Calculated properties

a free-standing (110) film of 10 cation layers cut from rock salt (Fm-3m) AlN, 2×2 cell, with 2 H2O taken up on each face per 46 Å² cell | r2SCAN+rVV10 (remark: not checked against measurements) | average bond length d_avg of surface N coordinated to 4 metal atoms 1.97 Å | average q_Bader of surface N bound to 4 cations -2.32 e | average M–NH2 bond length for surface NH2 coordinated to 2 cations 1.96 Å | average Bader charge of surface NH2 bonded to 2 cations -0.81 e | average bond length d_avg of surface O coordinated to 4 metal atoms 1.95 Å | average q_Bader of surface O bound to 4 cations -1.71 e